We ran r2SCAN+rVV10 on Pb4SSeTe2 (#6) and found that its d_avg (Pb site to first-shell neighbours) is 3.002 angstrom.